bixbyite yttrium sesquioxide, interstitial gold atom ($\mathrm{Au_{i}}$) | r2SCAN | Bader charge of the Au atom (defect charge +4) 1.09 e | Bader charge of the Au atom (defect charge +3) 0.92 e | Bader charge of the Au atom (defect charge +1) 0.25 e